rVV10 gives KSnClI2 in P21/m, #11 an average electron effective mass of 0.59 m_0. DFT-r2SCAN gives Sc3GeTe2 in Immm, #71 (remark: without LO-TO splitting) a highest optical phonon frequency at Γ of 245 1/cm.